First-principles data

When GdPdSb (space group P63mc) is calculated with DFT-PBEsol, the E_form is -1.1 eV atom⁻¹. When cubic ZnRhRuTi (space group F-43m, No. 216) is calculated with PET-OMat-S (machine-learned potential), the E_form is -0.5 eV atom⁻¹. We ran DFT-HSE06 on Hf6TiN7 (space group I4/mmm) and found that its E_form is -1.8 eV atom⁻¹. When monoclinic Au2Ba3Ge4 (space group C2/m, No. 12) is calculated with DFT-HSE06 (remark: doubtful: it includes the strain energy of another functional's geometry), the E_form is -0.7 eV atom⁻¹. When Y5Ru4Ga (space group P4/mmm) is calculated with r2SCAN+SOC (remark: doubtful: it includes the strain energy of another functional's geometry), the E_form is -0.4 eV atom⁻¹. We ran LAK on orthorhombic Hf2MgO5 (space group Cmcm, No. 63) (remark: doubtful: it includes the strain energy of another functional's geometry) and found that its E_form is -3.7 eV atom⁻¹. We ran DFT-PBEsol on HfTi7N4 (space group Imm2) and found that its E_form is -1.4 eV atom⁻¹. When cubic NbTi (space group Pm-3m, No. 221) is calculated with MS0 (remark: doubtful: it includes the strain energy of another functional's geometry), the E_form is 0.1 eV atom⁻¹.